At the r²SCAN level, LiAgAl2Te4 (I-4) (remark: without LO-TO splitting) shows a highest zone-center phonon of 327 cm⁻¹.
According to r²SCAN, Sn2Ge3SeTe4 (Imm2) (remark: without LO-TO splitting) has a highest zone-center phonon of 179 cm⁻¹.
According to HSE06, Y2Au2Ga (Cmmm) (remark: without LO-TO splitting) has a highest zone-center phonon of 172 cm⁻¹.
According to PBEsol, AgCd2AlTe4 (I-42m) (remark: without LO-TO splitting) has a highest zone-center phonon of 296 cm⁻¹.
At the PBEsol level, n = 2 Ruddlesden–Popper Sr3Ti2O7 (ε_biax = +1.6% in the (001) plane) (remark: without LO-TO splitting) shows a highest zone-center phonon of 698 cm⁻¹.
At the PBEsol+SOC level, SrAsH (P21/m) (remark: without LO-TO splitting) shows a highest zone-center phonon of 1861 cm⁻¹.
According to HSE03, IrPS (P213) (+3.6% strain applied along the [001] axis) (remark: without LO-TO splitting) has a highest zone-center phonon of 479 cm⁻¹.
According to HSE03, ZrPtPdIn (F-43m) (remark: without LO-TO splitting) has a highest zone-center phonon of 168 cm⁻¹.